DFT results

Task: estimate the rSCAN result for a 2D slab of 3R-molybdenum disulphide (2L) (remark: doubtful).
Answer: CBM depth below vacuum 4.3 eV
When MoS2 (P63/mmc) is measured, the electron affinity is 4 eV.